Task: estimate the r2SCAN with HSE06 band edges result for a Ta2AlC/diamond(111) Schottky junction (remark: this method failed its lab check).
Answer: Schottky barrier height for electrons 4.50 eV and Schottky barrier height for holes 0.80 eV

Q: What does r2SCAN+rVV10 with HSE06 band edges give for hexagonal MoTe2(0001) on MgSiAs2(100)?
A: The VBM of MoTe2 relative to MgSiAs2 is 0.07 eV and the CBM of MoTe2 relative to MgSiAs2 is -0.48 eV.

Task: estimate the a dielectric-dependent hybrid with spin–orbit coupling result for the interface of Sr0.5Pb0.5Hf0.5Ti0.5O3 with Bi0.5Y0.5ScO3 (substrate: KTaO3(001)) (remark: this method failed a lab check: barrier for electrons).
Answer: CBM of Bi0.5Y0.5ScO3 relative to Sr0.5Pb0.5Hf0.5Ti0.5O3 0.965 eV

Q: What does r2SCAN+rVV10 give for the MnPt(110)/AlP(110) interface (remark: this method failed a lab check: work of separation)?
A: The work of separation is 2.23 J m-2.

Task: estimate the r2SCAN+rVV10 with HSE06 band edges result for InP(110) covered by Mo3Ge(110) (remark: this method failed a lab check: a barrier's change between two metals on one substrate).
Answer: Schottky barrier height for electrons 0.44 eV and Schottky barrier height for holes 0.94 eV

Q: What does r2SCAN with HSE06 band edges give for a CoSi2/Si(110) Schottky junction?
A: The Schottky barrier height for electrons is 0.55 eV and the Schottky barrier height for holes is 0.57 eV.
As measured, CoSi2 on Si has a Schottky barrier for electrons of 0.64 eV (n-type Si) and a Schottky barrier for holes of 0.42 eV (single crystal, film, (110) face, p-type, epitaxial (110), tentatively 8-fold interface).

Task: estimate the r2SCAN with HSE06 band edges result for a HfSi2/Si(100) Schottky junction, with interfacial Ti (remark: this method failed its lab check).
Answer: Schottky barrier height for electrons 0.33 eV and Schottky barrier height for holes 0.79 eV

Task: estimate the r2SCAN result for Al2O3 with a crystalline RhRu metal gate, with 4.5 interfacial O atoms per nm² (remark: a learned potential made the glass; this method failed its lab check).
Answer: metal gate effective work function 5.678 eV

Task: estimate the r2SCAN+rVV10 result for Cu(111) on CaTiO3(001) (orthorhombic perovskite structure) (remark: this method failed a lab check: a work of adhesion's change between two substrates).
Answer: work of separation 0.94 J m-2, work of adhesion (lesser of the work of separation and twice the metal surface energy) 0.94 J m-2 and angle of contact 119 deg

Q: What does r2SCAN with HSE06 band edges give for an AuZn/ZnO(000-1) Schottky junction (remark: this method failed its lab check)?
A: The Schottky barrier height for electrons is 0.27 eV and the Schottky barrier height for holes is 2.23 eV.

Task: estimate the r2SCAN+rVV10 result for the WN(0001)/Mg3Nb6O11(11-20) interface (remark: this method failed a lab check: work of separation).
Answer: work of separation 2.52 J m-2

Task: estimate the r2SCAN+rVV10 result for the AgAlTe2(101)/AgGaTe2(101) interface, fit 2.
Answer: work of separation 0.92 J m-2, d_min across the interface 2.61 Å and interface dipole Δ 0.16 eV

Task: estimate the r2SCAN result for substitutional La at the SiO2/Si(001) interface, Si site, abrupt interface model (1.69×10¹⁴ per cm²) (remark: includes band bending; a lone dopant may differ; an idealized interface; this method failed its lab check).
Answer: ΔV_dopant (electron energy, SiO2 − Si) 1.47 eV

Q: What does r2SCAN+rVV10 give for MoSSe on PdSe2?
A: The binding energy per unit area is 16.06 meV/Å², the van der Waals gap is 3.381 Å and the interface dipole Δ is -0.032 eV.

Task: estimate the r2SCAN with HSE06 band edges result for HfSiO4 with a crystalline W3TaN4 metal gate, with 2 interfacial O atoms per nm² (remark: a learned potential made the glass; doubtful).
Answer: Schottky barrier height for holes 3.124 eV

Q: What does a dielectric-dependent hybrid with spin–orbit coupling give for the interface of KNb0.25Ta0.75O3 with Pb0.5Sr0.5SnO3 (substrate: Pb0.5Sr0.5SnO3(001)) (remark: this method failed a lab check: barrier for electrons)?
A: The CBM of Pb0.5Sr0.5SnO3 relative to KNb0.25Ta0.75O3 is 0.347 eV.